Computed values

mTASK gives BaCdO<sub>2</sub> [P4/nmm, tetragonal] (remark: doubtful) a hole conductivity effective mass (directional harmonic mean) of 1.096 mₑ.
r2SCAN+rVV10 gives Ca2VO4 [Pbam] (spins ferromagnetic) a net magnetization of 0.14 Bohr magnetons per atom.
DFT (PBEsol) predicts that V2GaC [P63/mmc] (+2% biaxial strain in the (0001) plane) has an atomic volume of 11.9 Å³ per atom.
PET-MAD-S 1.6 (machine-learned potential) predicts that SrPdCu<sub>4</sub> [P-6m2, hexagonal] ((0001)-plane biaxial strain: +0.75%) has an E<sub>strained</sub> − E<sub>unstrained</sub> of 0.723 meV/atom and a mean biaxial stress (tension positive) of 0.921 GPa.
optB88-vdW gives LuNbN2 [P63/mmc] a formation energy from the elements of -1.94 eV/atom.
hybrid DFT (HSE06) predicts that TaPtSi [F-43m] has a calculated bandgap of 0.00 eV.
HSE12s predicts that Sr2LuInTe4 [P2/m] has an onset of the high-absorption region (α ≥ 10/μm) of 2.267 eV, a power reflection coefficient at 589 nm of 30.02 %, a n at 589 nm of 3.383, a 589 nm extinction coefficient of 0.357, a n at 193 nm of 1.219 and a 193 nm extinction coefficient of 2.241.
DD-PBE0 gives CsInCdCl6 [P312] (on the lattice of CsGaCdCl6) a calculated bandgap of 6.79 eV.
DFT (r2SCAN) gives VCrB2 [C2/m] a mean density of states in a window of roughly ±0.4 eV centred on E<sub>F</sub> of 0.534 states/eV per atom.
WC+SOC predicts that antiperovskite Ba3SnO [Pm-3m] (at 2 GPa) has a calculated bandgap of 0.00 eV.
HSE06+D3 predicts that SnGe<sub>2</sub>SSe<sub>5</sub> [Cm, monoclinic] ((001)-plane biaxial strain: +1.6%) has a calculated minimum direct band gap of 1.293 eV, an E<sub>strained</sub> − E<sub>unstrained</sub> of 5.684 meV/atom and a mean biaxial stress (tension positive) of 2.347 GPa.
Stillinger-Weber (force field) gives ordered Cd<sub>0.8</sub>Hg<sub>0.2</sub>S<sub>0.8</sub>Te<sub>0.2</sub> [Cm, monoclinic] ((001)-plane biaxial strain: +0.8%) an E<sub>strained</sub> − E<sub>unstrained</sub> of 1.112 meV/atom and a mean biaxial stress (tension positive) of 0.853 GPa.
hybrid DFT (HSE06) gives LiAgIn<sub>2</sub>Sn<sub>2</sub>Se<sub>8</sub> [Imm2, orthorhombic] an atomic volume of 25.7 Å³ per atom.
EV93 gives CBrN [Imm2, orthorhombic] a calculated bandgap of 5.28 eV.
DFT (PBEsol) gives Fe2Ir [Cmcm] (remark: not the ground state) a net magnetization of 0.00 Bohr magnetons per atom.
DFT (r2SCAN) gives V<sub>2</sub>InO<sub>6</sub> [C2/m, monoclinic] ((001)-plane biaxial strain: +2.25%) an a-axis length of 9.651 angstrom, a unit-cell parameter b of 3.645 angstrom, a lattice parameter c of 6.680 angstrom, a density of 4.934 g cm⁻³, an average nearest-neighbor distance of 1.827 angstrom and a distance from indium to the closest atom in its first coordination shell of 2.148 angstrom.
DFT (PBEsol) predicts that BaRhO<sub>6</sub>Br [P312, trigonal] (remark: doubtful) has a static dielectric constant of 20.0.
DFT (PBEsol) predicts that GaAl<sub>3</sub>BP<sub>5</sub> [R3m, rhombohedral] has a hole conductivity effective mass (directional harmonic mean) of 0.299 mₑ.
DFT (PBEsol) predicts that MnHg<sub>3</sub>Se<sub>4</sub> [P-43m, cubic] (NSP calculation) has a mean density of states in a window of roughly ±0.4 eV centred on E<sub>F</sub> of 0.611 states/eV per atom and an energy referenced to the solution from a ferromagnetic initial guess of 1079 meV per Mn atom.
DFT (LDA) gives C<sub>2</sub>HgN<sub>2</sub>O<sub>2</sub> [Cmce, orthorhombic] (remark: doubtful: it includes the strain energy of another functional's geometry) a formation energy from the elements of 0.22 eV/atom. Experimentally, C2HgN2O2 (Cmce) has a formation enthalpy of 267.8 kJ/mol (fulminate).
hybrid DFT (HSE06) predicts that ZnGa2GeO6 [R3] has an electron band mass of 0.26 mₑ.
hybrid DFT (HSE06) gives Zr<sub>2</sub>WTi<sub>2</sub>C<sub>5</sub> [R-3m, rhombohedral] (at p = 16 GPa) a mean density of states in a window of roughly ±0.4 eV centred on E<sub>F</sub> of 0.167 states/eV per atom.
DFT (PBEsol) predicts that Pt4In3Ge [I4/mmm] has a mean density of states in a window of roughly ±0.2 eV centred on E<sub>F</sub> of 0.382 states/eV per atom.
DFT (r2SCAN) predicts that Ti3Nb4N7 [R-3m] has a mean density of states in a window of roughly ±0.4 eV centred on E<sub>F</sub> of 0.443 states/eV per atom.
rev-vdW-DF2 gives SiP [R-3m, rhombohedral] a Hill-averaged shear modulus G<sub>H</sub> of 33.40 GPa, a Hill-averaged Young's modulus of 79.60 GPa, an elastic constant C<sub>11</sub> of 168.8 GPa, an elastic constant C<sub>12</sub> of 33.28 GPa and an elastic constant C<sub>13</sub> of 9.73 GPa.
r2SCAN+D3(BJ) gives OsAs<sub>6</sub>O<sub>12</sub> [R-3, rhombohedral] an atomic volume of 14.2 Å³ per atom.
hybrid DFT (HSE06) predicts that TaWNb<sub>2</sub>Si<sub>4</sub>As<sub>4</sub> [I4mm, tetragonal] has an atomic volume of 15.7 Å³ per atom.
DFT (PBEsol) predicts that Cs<sub>2</sub>TiF<sub>2</sub>Br<sub>4</sub> [C2/m, monoclinic] has a median optical transition energy of 7.263 eV.
HSE12 gives KScTe2 [R-3m] an atomic volume of 32.4 Å³ per atom.
BEEF-vdW gives N-Nb<sub>2</sub>O<sub>5</sub> (ε<sub>biax</sub> = -3.6% in the (001) plane, all other strains zero) a calculated bandgap of 2.20 eV. When unstrained Nb2O5 (phase not stated) is measured, the band gap is 3.4 eV (approximate).
MACE-MPA-0 (machine-learned potential) predicts that Ni<sub>8</sub>As<sub>2</sub>P [C2/m, monoclinic] has a formation energy from the elements of -0.28 eV/atom.
DFT (PBEsol) predicts that ZnGaAlS<sub>4</sub> [I-4, tetragonal] has an atomic volume of 20.4 Å³ per atom.